Calculated properties

[HISS] V_N near the SiO2/GaN interface on the polar faces of GaN, 3.9 Å deep in GaN from interface 1, the Ga-polar (0001) face of GaN in contact with SiO2, 4-fold Ga coordinated (remark: one site in one model; a metastable level in HSE06; the same calculation in HSE06 missed its lab check): E(+2/+1) − EV, with EV of GaN = 0.86 eV
[TASK] Ga vacancy near the interface of Al2O3 on GaN(0001), 4.2 Å deep in GaN from interface 2, the N-polar (000-1) face of GaN in contact with Al2O3, 4-fold N coordinated (remark: one site in one model; a metastable level in HSE06; a broken-symmetry spin state; the same calculation in HSE06 missed its lab check): E(+1/0) − EV, with EV of GaN = 0.05 eV